Simulation summary

Rb6Cl2I3Br (C2) | rev-vdW-DF2 | directional harmonic mean hole mass ⟨1/m_h*⟩⁻¹ 1.428 m_0
Fr2LiScBr2Cl4 (I4/mmm) | TASK (remark: doubtful) | directional harmonic mean hole mass ⟨1/m_h*⟩⁻¹ 1.491 m_0
Cs2SrZn2Se2S2 (C2/m) | optB88-vdW | directional harmonic mean hole mass ⟨1/m_h*⟩⁻¹ 0.687 m_0 | alloy formation enthalpy from the C2/m parent compounds Cs2SrZn2Se4 and Cs2SrZn2S4 -8.536 meV per atom
Sc2In2AlN5 (R-3m) | DFT-PBEsol | directional harmonic mean hole mass ⟨1/m_h*⟩⁻¹ 0.636 m_0 | Hill shear modulus 118.9 GPa | Young's modulus (Voigt–Reuss–Hill average) 299.2 GPa | stiffness matrix element C11 386.9 GPa | stiffness matrix element C12 132.4 GPa
CuAlSTe (I2_12_12_1) | PBEsol+D3 | directional harmonic mean hole mass ⟨1/m_h*⟩⁻¹ 0.358 m_0
Pb3HgSeTe3 (Amm2) | HLE16 | directional harmonic mean hole mass ⟨1/m_h*⟩⁻¹ 0.279 m_0
BaGa2SeSTe2 (Ama2) | DFT-PBEsol | directional harmonic mean hole mass ⟨1/m_h*⟩⁻¹ 0.575 m_0 | Hill shear modulus 15.65 GPa | Young's modulus (Voigt–Reuss–Hill average) 39.56 GPa | Γ-point frequency of the computational cell's topmost phonon branch 329.7 cm^-1 | alloy formation enthalpy from the Cccm parent compounds BaGa2Se2Te2 and BaGa2S2Te2 1.031 meV per atom | polycrystalline Poisson's ratio ν (Hill average) 0.264
MgCd2BeS4 (Pm) | DFT-PBEsol | directional harmonic mean hole mass ⟨1/m_h*⟩⁻¹ 0.535 m_0 | Hill shear modulus 22.04 GPa | Young's modulus (Voigt–Reuss–Hill average) 59.34 GPa | polycrystalline Poisson's ratio ν (Hill average) 0.346 | longitudinal acoustic velocity (polycrystalline average) 4.979 km s⁻¹